Computed values

According to HSE03, neutral Sc_Au (8-fold site) in Au3 In1 Sc4 (space group R-3m) (32-atom supercell) has a N(E) within ~0.4 eV of EF of 0.645 states/eV per atom.
At the r²SCAN level, Rb_Ba in Ba2 Cu1 N2 (space group I4/mmm) (on 1 of 10 sublattice sites) shows a lattice parameter a of 4.053 Å, a lattice constant c of 13.05 Å, a ⟨d⟩ from the doped site to its 5 NNs of 3.039 Å and a relative change in volume per atom of 0.423 %.
At the TASK level, Bi substituting for Hf (next to 6 Se) in a sheet of Hf3Zr2S4Se6 (1 in 6) shows a WF of 6.40 eV.
At the MS1 level, Mg4MnNi7 (space group Cmm2) (close pair) shows a N(E) within ~0.4 eV of EF of 0.771 states/eV per atom and a highest spin moment of any atom of 3.455 μ_B.
According to PBEsol+DMFT, B substituting for Ge in Ni2GeO4 (space group Fd-3m) (1 in 4) has a maximum PM-phase persistent d-shell moment of 1.834 μ_B and a largest instantaneous d-shell magnetic moment of 1.884 μ_B.
According to TASK, Cu_Pb in rock-salt PbS (12.5% Cu doping) has a calculated max. energy gap near EF of 1.255 eV and a calculated ε(lowest unoccupied) − ε(highest occupied) of 0.000 eV. Experimentally, undoped PbS (Fm-3m) has a band gap of 0.41 eV (direct).
According to r²SCAN, Ni_Si in C1 N4 Si2 (space group Aea2) (25% Ni doping) has a lattice parameter a of 5.569 Å, a unit cell dimension b of 13.97 Å, a lattice constant c of 4.957 Å, a ⟨d⟩ from the doped site to its 4 NNs of 1.880 Å and a relative change in volume per atom of 3.604 %.
According to optB88-vdW, Al1 Cu3 In2 Y3 (space group Amm2) (remark: doubtful: it includes the strain energy of another functional's geometry) has a mixing enthalpy with respect to P-62m YCuIn and P-62m YCuAl of -0.471 meV per atom.
At the OFR2 level, Sn substituting for Ge (site 2 of 4) in Ta5V5Ge6 (space group Amm2) (1 in 12) shows a N(E) within ~0.4 eV of EF of 0.657 states/eV per atom.
According to PBEsol, a Ge4 Hf1 Sc1(010) slab (space group Amm2) (3.8 Å slab) has a γ_surf of 1.60 J/m².
At the r2SCAN+SOC level, a Nb3 Ru1(100) slab (space group Immm) (9.6 Å slab) shows a N(E) within ~0.2 eV of EF of 0.935 states/eV per atom.
At the PBEsol level, an Au1 Ba1 In1 Zn1(11-20) slab (space group R3m) (6.8 Å slab) shows a WF of 2.89 eV.
According to SOGGA, an Ir4 Ni1 W5(101) slab (space group P4/mmm) (10.8 Å slab) (remark: doubtful: it includes the strain energy of another functional's geometry) has a γ_surf of 3.78 J/m².
At the r2SCAN+rVV10 level, Al1 Co4 W1 (space group P-3m1) shows a calculated Eg of 0.00 eV.
At the r2SCAN+D3(BJ)-ATM level, Ta12 V1 (space group R-3m) shows a N(E) within ~0.4 eV of EF of 0.829 states/eV per atom.
At the PBEsol level, a Hg1 Pd1(001) slab (space group P2_13) (13.0 Å slab) shows a N(E) within ~0.2 eV of EF of 0.320 states/eV per atom.
At the MS2 level, Ti3Ir2PdZnIn2 (space group Amm2) shows a N(E) within ~0.4 eV of EF of 0.550 states/eV per atom.
According to r²SCAN, Ni1 Rh5 S8 (space group I-4m2) has a N(E) within ~0.4 eV of EF of 0.546 states/eV per atom.
According to r²SCAN, a Cu1 Mo1 O4(110) slab (space group Cmcm) (4.8 Å slab) has a γ_surf of 0.36 J/m².
At the PBEsol level, a Bi1 Ga1 In2 S6(010) slab (space group P2_1/m) (7.6 Å slab) shows a calculated minimum vertical band gap of 1.982 eV.
According to r2SCAN+SOC, Nb1 Sb1 Ti1 Zr1 (space group I4/mmm) has a volume of 19.7 Å³ per atom.
According to PBEsol, the (100) surface of Fr2SnI4 (space group I4/mmm) (15.3 Å film) has a CBM depth below vacuum of 3.44 eV.
At the r2SCAN+rVV10 level, B1 Cs1 H4 (space group F-43m) shows an enthalpy of formation of -0.47 eV per atom. Experimentally, B1 Cs1 H4 (Fm-3m) has a formation enthalpy of -264 kJ/mol (298 K).
According to PBEsol, a Mg3 Mn1 O4(100) slab (space group I4/mmm) (8.5 Å slab) (remark: not the ground state) has an ionization energy of 2.05 eV.